Relaxed structures from a DFT study of CCCHCHCC adsorbed on Ir(100)

They can include metastable forms and reference structures, such as a clean host or a free molecule. Learned potentials proposed many of the starting structures, and made any amorphous part.

A slab (C6H2Ir80), relaxed in rev-vdW-DF2 with the first 48 atoms held:
88
Lattice="10.9144 0 0 0 10.9144 0 0 0 25" pbc="T T F"
Ir 0 0 6
Ir 2.729 0 6
Ir 5.457 0 6
Ir 8.186 0 6
Ir 0 2.729 6
Ir 2.729 2.729 6
Ir 5.457 2.729 6
Ir 8.186 2.729 6
Ir 0 5.457 6
Ir 2.729 5.457 6
Ir 5.457 5.457 6
Ir 8.186 5.457 6
Ir 0 8.186 6
Ir 2.729 8.186 6
Ir 5.457 8.186 6
Ir 8.186 8.186 6
Ir 1.364 1.364 7.929
Ir 4.093 1.364 7.929
Ir 6.822 1.364 7.929
Ir 9.55 1.364 7.929
Ir 1.364 4.093 7.929
Ir 4.093 4.093 7.929
Ir 6.822 4.093 7.929
Ir 9.55 4.093 7.929
Ir 1.364 6.822 7.929
Ir 4.093 6.822 7.929
Ir 6.822 6.822 7.929
Ir 9.55 6.822 7.929
Ir 1.364 9.55 7.929
Ir 4.093 9.55 7.929
Ir 6.822 9.55 7.929
Ir 9.55 9.55 7.929
Ir 0 0 9.859
Ir 2.729 0 9.859
Ir 5.457 0 9.859
Ir 8.186 0 9.859
Ir 0 2.729 9.859
Ir 2.729 2.729 9.859
Ir 5.457 2.729 9.859
Ir 8.186 2.729 9.859
Ir 0 5.457 9.859
Ir 2.729 5.457 9.859
Ir 5.457 5.457 9.859
Ir 8.186 5.457 9.859
Ir 0 8.186 9.859
Ir 2.729 8.186 9.859
Ir 5.457 8.186 9.859
Ir 8.186 8.186 9.859
Ir 1.364 1.369 11.777
Ir 4.102 1.386 11.813
Ir 6.822 1.369 11.816
Ir 9.541 1.386 11.813
Ir 1.364 4.093 11.831
Ir 4.085 4.093 11.838
Ir 6.822 4.093 11.82
Ir 9.558 4.093 11.838
Ir 1.364 6.817 11.777
Ir 4.102 6.8 11.813
Ir 6.822 6.817 11.816
Ir 9.541 6.8 11.812
Ir 1.364 9.55 11.776
Ir 4.094 9.55 11.82
Ir 6.822 9.55 11.817
Ir 9.549 9.55 11.819
Ir 5.464 0.003 13.632
Ir 8.179 0.002 13.632
Ir 5.463 2.731 13.647
Ir 8.179 2.731 13.647
Ir 5.464 5.455 13.647
Ir 8.179 5.455 13.647
Ir 5.464 8.183 13.632
Ir 8.179 8.183 13.632
Ir 0.01 2.704 13.733
Ir 2.718 2.704 13.733
Ir 0.01 5.482 13.733
Ir 2.719 5.482 13.733
Ir 2.759 8.213 13.672
Ir 10.884 8.213 13.671
Ir 2.759 10.887 13.671
Ir 10.884 10.887 13.67
C 1.364 1.52 14.803
C 1.364 6.669 14.802
C 1.365 0.176 15.245
C 1.365 8.013 15.246
C 1.362 8.861 16.409
C 1.362 10.243 16.408
H 1.358 8.361 17.382
H 1.358 10.743 17.381

A slab (C6H2Ir80), relaxed in rev-vdW-DF2 with the first 48 atoms held:
88
Lattice="10.9144 0 0 0 10.9144 0 0 0 25" pbc="T T F"
Ir 0 0 6
Ir 2.729 0 6
Ir 5.457 0 6
Ir 8.186 0 6
Ir 0 2.729 6
Ir 2.729 2.729 6
Ir 5.457 2.729 6
Ir 8.186 2.729 6
Ir 0 5.457 6
Ir 2.729 5.457 6
Ir 5.457 5.457 6
Ir 8.186 5.457 6
Ir 0 8.186 6
Ir 2.729 8.186 6
Ir 5.457 8.186 6
Ir 8.186 8.186 6
Ir 1.364 1.364 7.929
Ir 4.093 1.364 7.929
Ir 6.822 1.364 7.929
Ir 9.55 1.364 7.929
Ir 1.364 4.093 7.929
Ir 4.093 4.093 7.929
Ir 6.822 4.093 7.929
Ir 9.55 4.093 7.929
Ir 1.364 6.822 7.929
Ir 4.093 6.822 7.929
Ir 6.822 6.822 7.929
Ir 9.55 6.822 7.929
Ir 1.364 9.55 7.929
Ir 4.093 9.55 7.929
Ir 6.822 9.55 7.929
Ir 9.55 9.55 7.929
Ir 0 0 9.859
Ir 2.729 0 9.859
Ir 5.457 0 9.859
Ir 8.186 0 9.859
Ir 0 2.729 9.859
Ir 2.729 2.729 9.859
Ir 5.457 2.729 9.859
Ir 8.186 2.729 9.859
Ir 0 5.457 9.859
Ir 2.729 5.457 9.859
Ir 5.457 5.457 9.859
Ir 8.186 5.457 9.859
Ir 0 8.186 9.859
Ir 2.729 8.186 9.859
Ir 5.457 8.186 9.859
Ir 8.186 8.186 9.859
Ir 1.355 1.359 11.812
Ir 4.093 1.356 11.799
Ir 6.831 1.359 11.812
Ir 9.55 1.365 11.817
Ir 1.355 4.09 11.823
Ir 4.093 4.088 11.806
Ir 6.83 4.09 11.823
Ir 9.55 4.097 11.82
Ir 1.372 6.821 11.796
Ir 4.093 6.828 11.81
Ir 6.814 6.821 11.796
Ir 9.55 6.82 11.824
Ir 9.55 9.549 11.813
Ir 1.347 9.552 11.81
Ir 4.093 9.553 11.805
Ir 6.839 9.552 11.81
Ir 2.724 0.008 13.626
Ir 5.461 0.008 13.627
Ir 8.193 0 13.642
Ir 10.907 0 13.642
Ir 2.727 2.683 13.628
Ir 5.459 2.683 13.628
Ir 8.192 2.724 13.644
Ir 10.908 2.724 13.644
Ir 2.753 5.323 13.723
Ir 5.433 5.323 13.723
Ir 0.016 8.187 13.742
Ir 8.17 8.187 13.742
Ir 2.755 8.282 13.697
Ir 5.431 8.283 13.697
Ir 0.018 5.46 13.752
Ir 8.168 5.46 13.753
C 1.073 6.84 14.819
C 7.113 6.839 14.819
C 2.463 6.919 15.159
C 5.723 6.92 15.158
C 3.353 5.971 15.775
C 4.834 5.971 15.775
H 2.91 5.284 16.504
H 5.278 5.283 16.503

A slab (C6H2Ir80), relaxed in rev-vdW-DF2 with the first 48 atoms held:
88
Lattice="10.9144 0 0 0 10.9144 0 0 0 25" pbc="T T F"
Ir 0 0 6
Ir 2.729 0 6
Ir 5.457 0 6
Ir 8.186 0 6
Ir 0 2.729 6
Ir 2.729 2.729 6
Ir 5.457 2.729 6
Ir 8.186 2.729 6
Ir 0 5.457 6
Ir 2.729 5.457 6
Ir 5.457 5.457 6
Ir 8.186 5.457 6
Ir 0 8.186 6
Ir 2.729 8.186 6
Ir 5.457 8.186 6
Ir 8.186 8.186 6
Ir 1.364 1.364 7.929
Ir 4.093 1.364 7.929
Ir 6.822 1.364 7.929
Ir 9.55 1.364 7.929
Ir 1.364 4.093 7.929
Ir 4.093 4.093 7.929
Ir 6.822 4.093 7.929
Ir 9.55 4.093 7.929
Ir 1.364 6.822 7.929
Ir 4.093 6.822 7.929
Ir 6.822 6.822 7.929
Ir 9.55 6.822 7.929
Ir 1.364 9.55 7.929
Ir 4.093 9.55 7.929
Ir 6.822 9.55 7.929
Ir 9.55 9.55 7.929
Ir 0 0 9.859
Ir 2.729 0 9.859
Ir 5.457 0 9.859
Ir 8.186 0 9.859
Ir 0 2.729 9.859
Ir 2.729 2.729 9.859
Ir 5.457 2.729 9.859
Ir 8.186 2.729 9.859
Ir 0 5.457 9.859
Ir 2.729 5.457 9.859
Ir 5.457 5.457 9.859
Ir 8.186 5.457 9.859
Ir 0 8.186 9.859
Ir 2.729 8.186 9.859
Ir 5.457 8.186 9.859
Ir 8.186 8.186 9.859
Ir 1.375 1.369 11.815
Ir 4.099 1.374 11.796
Ir 6.816 1.37 11.803
Ir 9.55 1.365 11.819
Ir 1.368 4.091 11.818
Ir 4.084 4.102 11.816
Ir 6.812 4.087 11.796
Ir 9.552 4.082 11.811
Ir 1.367 6.819 11.831
Ir 4.095 6.817 11.818
Ir 6.817 6.811 11.815
Ir 9.541 6.816 11.795
Ir 4.104 9.548 11.811
Ir 1.37 9.559 11.795
Ir 6.821 9.551 11.819
Ir 9.545 9.555 11.815
Ir 5.466 0.014 13.632
Ir 8.172 0.013 13.629
Ir 0.003 2.726 13.635
Ir 2.737 2.734 13.637
Ir 5.454 2.732 13.632
Ir 8.172 2.72 13.632
Ir 5.452 5.449 13.637
Ir 2.728 5.458 13.648
Ir 5.46 8.183 13.635
Ir 2.77 0.042 13.737
Ir 10.894 0.032 13.701
Ir 8.144 5.416 13.737
Ir 10.896 5.454 13.73
Ir 2.732 8.204 13.73
Ir 8.154 8.206 13.701
Ir 10.909 8.191 13.761
C 9.457 6.33 14.861
C 1.856 9.644 14.861
C 9.552 7.683 15.259
C 0.503 9.549 15.259
C 9.715 8.422 16.49
C 10.678 9.386 16.49
H 9.104 8.188 17.365
H 10.913 9.996 17.365

A slab (C6H2Ir80), relaxed in rev-vdW-DF2 with the first 48 atoms held:
88
Lattice="10.9144 0 0 0 10.9144 0 0 0 25" pbc="T T F"
Ir 0 0 6
Ir 2.729 0 6
Ir 5.457 0 6
Ir 8.186 0 6
Ir 0 2.729 6
Ir 2.729 2.729 6
Ir 5.457 2.729 6
Ir 8.186 2.729 6
Ir 0 5.457 6
Ir 2.729 5.457 6
Ir 5.457 5.457 6
Ir 8.186 5.457 6
Ir 0 8.186 6
Ir 2.729 8.186 6
Ir 5.457 8.186 6
Ir 8.186 8.186 6
Ir 1.364 1.364 7.929
Ir 4.093 1.364 7.929
Ir 6.822 1.364 7.929
Ir 9.55 1.364 7.929
Ir 1.364 4.093 7.929
Ir 4.093 4.093 7.929
Ir 6.822 4.093 7.929
Ir 9.55 4.093 7.929
Ir 1.364 6.822 7.929
Ir 4.093 6.822 7.929
Ir 6.822 6.822 7.929
Ir 9.55 6.822 7.929
Ir 1.364 9.55 7.929
Ir 4.093 9.55 7.929
Ir 6.822 9.55 7.929
Ir 9.55 9.55 7.929
Ir 0 0 9.859
Ir 2.729 0 9.859
Ir 5.457 0 9.859
Ir 8.186 0 9.859
Ir 0 2.729 9.859
Ir 2.729 2.729 9.859
Ir 5.457 2.729 9.859
Ir 8.186 2.729 9.859
Ir 0 5.457 9.859
Ir 2.729 5.457 9.859
Ir 5.457 5.457 9.859
Ir 8.186 5.457 9.859
Ir 0 8.186 9.859
Ir 2.729 8.186 9.859
Ir 5.457 8.186 9.859
Ir 8.186 8.186 9.859
Ir 1.365 1.361 11.818
Ir 4.106 1.36 11.813
Ir 6.832 1.375 11.794
Ir 9.55 1.373 11.805
Ir 1.365 4.086 11.816
Ir 4.092 4.095 11.818
Ir 6.824 4.095 11.808
Ir 9.557 4.101 11.814
Ir 1.357 6.811 11.812
Ir 4.096 6.834 11.828
Ir 6.824 6.821 11.804
Ir 9.538 6.817 11.803
Ir 1.357 9.548 11.823
Ir 4.089 9.55 11.806
Ir 6.833 9.553 11.804
Ir 9.553 9.551 11.818
Ir 8.194 0.014 13.631
Ir 10.905 0.018 13.627
Ir 2.736 2.716 13.629
Ir 5.47 2.734 13.634
Ir 8.184 2.73 13.633
Ir 10.911 2.722 13.633
Ir 2.764 5.423 13.638
Ir 5.471 5.46 13.635
Ir 8.168 5.457 13.633
Ir 8.178 8.184 13.63
Ir 2.711 0.031 13.707
Ir 5.506 0.042 13.733
Ir 5.459 8.197 13.732
Ir 10.856 8.247 13.726
Ir 10.887 5.375 13.768
Ir 2.716 8.139 13.818
C 4.61 9.641 14.859
C 0.682 6.643 14.958
C 3.26 9.551 15.26
C 1.368 7.772 15.354
C 2.544 9.469 16.511
C 1.545 8.544 16.559
H 2.808 10.12 17.347
H 0.91 8.379 17.43
